Computed values

DFT (LDA) gives AgLaZn2 in Fm-3m a DOS near E_F (about ±0.2 eV) of 0.373 states/eV per atom and a Fermi velocity averaged over the Fermi surface of 4.953 10⁵ m/s.
mBEEF predicts that MnCuGa in P63/mmc has a DOS near E_F (about ±0.2 eV) of 0.485 states/eV per atom, a spin polarization P close to the Fermi level of -54.66 % and a largest on-site spin moment of 3.736 Bohr magnetons.
optB88-vdW predicts that HfZrGe2O8 in I-4m2 (+0.8% biaxial strain in the (100) plane) has a computed smallest valence-to-conduction band gap at the same k-point of 4.243 eV.
BEEF-vdW gives LaLuPt2 in Amm2 a DOS near E_F (about ±0.2 eV) of 0.617 states/eV per atom and a Fermi velocity averaged over the Fermi surface of 4.787 10⁵ m/s.